First-principles data

We ran DFT-r2SCAN on tetragonal Zr4SeS3 (I4mm, No. 107) (remark: doubtful) and found that its energy of mixing from ZrS and ZrSe in the P4/nmm structure is 16.48 meV/atom.